- SnSi₅C₆ (P3m1, trigonal): PET-OMat-S (machine-learned potential) formation energy per atom 0.0 eV/atom
- Li₄GeO₄ (P-1, triclinic): MACE-MPA-0 (machine-learned potential) formation energy per atom -2.1 eV/atom
- W2AlC (P63/mmc): WC (remark: doubtful: it includes the strain energy of another functional's geometry) formation energy per atom 0.0 eV/atom
- HgGeO3 (C2/m): DFT-PBEsol formation energy per atom -1.1 eV/atom
- fluorite-type SiO2 (Fm-3m): DFT-PBE formation energy per atom -1.5 eV/atom [observed: SiO2 (α-quartz, P3121): formation enthalpy = -217 kcal/mol]
- ordered K₁.₅Na₀.₅CrO₄ (P-3m1, trigonal): DFT-PBEsol formation energy per atom -2.1 eV/atom
- In₃PSb₂ (P3m1, trigonal): DFT-PBE formation energy per atom -0.1 eV/atom
- TiWRu₂ (P4/mmm, tetragonal): revPBE (remark: doubtful: it includes the strain energy of another functional's geometry) formation energy per atom -0.2 eV/atom